Simulation summary

DFT (PBEsol) predicts that neutral oxygen in an interstitial position in Al2 Cu1 [P-3m1] (27-atom host supercell) has a density of states within about 0.4 eV of the Fermi energy of 0.271 states/eV per atom.
LAK gives the (11-20) surface of Cd5S2SeTe2 [R3m] (8.7 Å film) an ionization energy of 5.8 eV.
r2SCAN meta-GGA gives Cd3 Se2 Te2 Zn1 [P3m1] a unit-cell edge length a of 4.398 angstrom and a lattice parameter c of 14.52 angstrom.
r2SCAN meta-GGA predicts that a neutral nitrogen vacancy defect (site 5 of 8) in Ge1 N4 Si2 [Pm] (28-atom host supercell) (remark: doubtful) has a cell spin magnetic moment of 0.500 μB and a largest on-site spin moment of 0.133 μB.
r2SCAN meta-GGA gives aluminum-site titanium (site 1 of 5) in Al5 As2 P3 [R3m] (1 of 15 replaced) a cell spin magnetic moment of 1 μB and a largest on-site spin moment of 0.815 μB.
r2SCAN meta-GGA gives neutral hydrogen in an interstitial position in Cu6 Ga1 Sn1 [P-6m2] (24-atom host supercell) a density of states within about 0.4 eV of the Fermi energy of 0.274 states/eV per atom.
r2SCAN meta-GGA predicts that C substituting for N (next to 6 Zr) in HfZr2N3 [P-3m1] (16.7% C) has a density of states within about 0.4 eV of the Fermi energy of 0.279 states/eV per atom.
PET-MAD-S 1.6+D3(BJ) (machine-learned potential) gives Al2 As2 In2 P1 Sb1 [Pm] a modulus of rigidity (Hill average) of 30.47 GPa, a polycrystalline Young's modulus (Hill) of 78.34 GPa, an ω_max(Γ) of the simulation cell of 391.1 cm^-1, an energy of mixing ΔE_mix (reference states: InAlAsSb and InAlAsP, both in space group Pmn21) of 20.29 meV/atom, a Poisson's ratio (Voigt–Reuss–Hill average) of 0.285 and a theoretical Vickers hardness (Hv, empirical model) of 4.601 GPa.
MACE-MPA-0 (machine-learned potential) predicts that the (100) surface of Cu2TlTe2 [I4/mmm] (5.9 Å film) has a surface energy per unit area of 0.3 J m⁻².
PBE0 predicts that zinc blende ZnS has a theoretical max. energy gap near EF of 4.268 eV and a theoretical occupied-unoccupied gap of 4.268 eV. Measurements on it find a band gap of 3.6 eV (sphalerite, at Γ).
PET-MAD-S 1.6 (machine-learned potential) predicts that Hf1 N3 Ti1 Zr1 [Imm2] has an atomic volume of 11 Å^3/atom.
HSE06@PBE gives As1 Ga4 P2 Sb1(0 1 0) [Cm] (8.0 Å slab) an ionization energy of 5.4 eV.
DFT (PBE) gives the neutral silver self-interstitial in Ag3AsS4 (silver thioarsenate) [P-43m] (pure-element reservoirs, 32-atom supercell) an E_form of 0.5 eV.
DFT (PBEsol) gives a neutral N interstitial in CdB4Sn [Pmmm] (24-atom cell) a density of states within about 0.4 eV of the Fermi energy of 0.217 states/eV per atom.
r²SCAN+D3(BJ) gives a sheet of Cd2I3Cl [R-3m] (2 layers) a cleaving energy of 0.2 J m⁻².
vdW-DF predicts that a neutral manganese vacancy defect in In1 Mn1 O3 [P63/mmc] (pure-element reservoirs, 30-atom supercell) (remark: not the ground state; doubtful: it includes the strain energy of another functional's geometry) has an E_form of 3.5 eV.